* amorphous MgSiO3, reaction Si-O + HF → Si-F + H-O of one molecule with one Si-O bond, lowest found in a search over such bonds: r²SCAN on r²SCAN+rVV10 geometries (remark: barely checked against measurements; a learned potential made the glass; probably about 0.2 eV too low, to judge by coupled cluster on molecules; the search is unsure in glasses with a metal; the molecule may have easier ways to react; the attacked bond doesn't fully break) transition-state energy (relative to the free gas and the empty glass) -0.15 eV
* isolated neutral Ca–V diatomic system, lowest electronic state found, relative to the separate atoms: scalar-relativistic MP2 (remark: not checked against measurements) interaction energy (1.3 Å apart) 20.04 eV, interaction energy (1.5 Å apart) 8.497 eV, interaction energy (2.4 Å apart) 0.310 eV
* amorphous SiO2 of low density, reaction Si-O + H2O → Si-OH + H-O of one molecule with one Si-O bond, at one 1.63 Å bond picked for a low transition state, with the attacked Si bonded to 4 O, and the leaving O to 2 Si at an angle of 125° to the bond: transition-state theory on r²SCAN+rVV10 (remark: not checked against measurements; the glass is a bond-switching model; may be several orders of magnitude too high; no tunnelling or back reaction) log10 of the rate constant in s⁻¹ (once the molecule is beside the bond, 25 °C) -1.4, log10 of the rate per bond in s⁻¹ (in equilibrium with the gas at 1 bar, 25 °C) -1.7
* titanium cluster (n = 5) on a monolayer MoS$_2$ support: r²SCAN+rVV10 (remark: this method missed its lab check; reactions weren't searched for, so a lower one may exist) energy of a form that breaks surface bonds, relative to the lowest intact form -4.21 eV
* aqueous conversion of [Cd(HO2)3(H2O)2]⁻ (distorted trigonal bipyramidal, singlet, ligand bound by 3 O, protonated at O ×3) to [Cd(HO2)3(H2O)]⁻ (tetrahedral, singlet, ligand bound by 3 O, protonated at O ×3), balanced by liquid water; ligand, in any protonation state: peroxide: PBE0-D3(BJ)/SMD//B3LYP-D4 with no outer waters (remark: not checked against measurements) standard Gibbs energy change at 25 °C -1.3 kJ/mol
* gas-phase formation of HfHF$_3$ and BH$_2$F from HfF$_4$ and BH$_3$ via ligand exchange: PBE0-D3(BJ)//ωB97X-D3(BJ) (remark: not checked against measurements) reaction enthalpy at 298 K 62.4 kJ/mol
* the gas-phase dissociative ionization e⁻ + SnEt2 → SnEt⁺ + C2H5 + 2 e⁻: CCSD(T)//ωB97X-D3(BJ) (remark: not checked against measurements) thermochemical threshold energy at 0 K 8.90 eV
* bare (100) face of silicon (asymmetric dimers, p(2×2) periodicity) versus noncrystalline SiO$_2$ carrying 4.1 OH groups per square nanometre, initial uptake of SiH3Cl with no inhibitor, precursor at 10 Pa: transition-state theory on optB88-vdW//r²SCAN+rVV10 (no better than guessing on published processes) (remark: r2SCAN+rVV10 missed its lab check on sticking probabilities; first steps on ideal surfaces, not a film's selectivity; one patch of a glass that a learned potential made; the slab has a lower form; this approach missed its lab check on selectivity) log10 of the uptake rate on bare Si over that on SiO2 (400 °C) 5.8, log10 of the uptake rate on bare Si over that on SiO2 (500 °C) 5.0, log10 of the uptake rate on bare Si over that on SiO2 (600 °C) 3.7
* surface reaction SiHN(C(CH$_3$)(NCH$_3$))(CH$_3$)(ads) → SiN(C(CH$_3$)(NCH$_3$))(CH$_3$)(ads) + H(ads) on Cu(111): harmonic transition-state theory on r²SCAN+rVV10//rev-vdW-DF2 (remark: the same calculation in rev-vdW-DF2 missed its lab check on barriers) log10 of the forward rate constant in s⁻¹ (200 °C) 9.5, log10 of the forward rate constant in s⁻¹ (300 °C) 10.1, log10 of the forward rate constant in s⁻¹ (400 °C) 10.6, log10 of the backward rate constant in s⁻¹ (300 °C, per site at unit coverages) 9.3
* substitutional I at the Ru site 4.2 Å below the Al/Ru-terminated RuAl(110) surface: rev-vdW-DF2 height of I above the clean surface's top atoms -3.97 Å, displacement of I from the lattice site 0.25 Å, distance from I to the nearest Ru 2.74 Å, distance from I to the nearest Al 2.77 Å, Bader charge of I -0.65 e, largest displacement of a host atom 0.40 Å
* the gas-phase dissociation RuH2(PF3)2⁻ → RuH(PF3)2 + H⁻: ωB97M-V//ωB97X-D3(BJ) (remark: not checked against measurements) dissociation energy at 0 K 4.23 eV
* amorphous Si3N4 with 4.3 NH2 and 4.3 NH per nm², reaction N-H* + AlMe2(OiPr) → N-AlMe(OiPr)* + CH4 (AlMe2(OiPr) = isopropoxodimethylaluminium), 1.16 nm² cell: rev-vdW-DF2//r²SCAN+rVV10 (remark: r2SCAN+rVV10 missed its lab check on barriers; its edge-sharing tetrahedra may be unusually reactive; one patch of a glass that a learned potential made; the slab has a lower form) activation barrier (from the adsorbed state) 1.21 eV, transition-state energy (relative to the separated reactants) -0.55 eV